formula & symmetry & case & method & remark & result \\
\hline
monoclinic ZrO2 & P21/c & Ge on Zr's site next to La on Zr's site, charge 0, spin 1/2, about C1 symmetry, nucleus: O with 3 Zr at 2.13 to 2.18 Å and 1 O at 2.15 Å, with the most spin & PBEsol on HSE06 geometries & a lower, rearranged state exists & isotropic ¹⁷O hyperfine coupling a -43.4 MHz; axial ¹⁷O hyperfine coupling b (A∥ = a + 2b) -75.4 MHz; quadrupole coupling eQVzz/h of ¹⁷O -6.45 MHz; net spin on the atom (in its Voronoi cell) 0.477 electrons \\
o-HfO$_{2}$ & #29 & Sc atom occupying a Hf lattice site next to a Ta atom occupying a Hf lattice site (Sc$_{Hf}$–Ta$_{Hf}$), charge +1, spin 1/2, about C1 symmetry, nucleus: O with 3 Hf at 2.04 to 2.15 Å, 2.75 Å from the atom with the most spin & hybrid DFT (HSE06) & the electron may be partly the host's own & isotropic ¹⁷O hyperfine coupling a -5.08 MHz; axial ¹⁷O hyperfine coupling b (A∥ = a + 2b) -4.64 MHz; quadrupole coupling eQVzz/h of ¹⁷O 2.34 MHz; field-gradient asymmetry η 0.68; net spin on the atom (in its Voronoi cell) 0.024 electrons; net s spin on the atom (in its PAW sphere) 0.001 electrons \\